DFT results

| formula | symmetry | method | result |
|---|---|---|---|
| In2Si2O7 (indium pyrosilicate) | C2/m, monoclinic | HSE06@PBE | theoretical energy band gap 4.7 eV |
| WNbS2Te2 | P-6m2, hexagonal | PBE+D3(BJ) | N(E) within ~0.2 eV of E_F 0.681 states/eV per atom; Hill shear modulus 30.31 GPa; E_VRH 76.44 GPa; elastic stiffness coefficient c11 127.4 GPa; elastic stiffness coefficient c12 49.75 GPa; elastic stiffness coefficient c13 21.90 GPa |